First-principles data

[PBEsol on HSE06 geometries] diamond cubic Si (Fd-3m), Bi on Si's site next to interstitial Si, charge 0, spin 1/2, about Cs symmetry: spin population summed over all Bi atoms = 0.30 electrons, spin population summed over all Si atoms = 0.70 electrons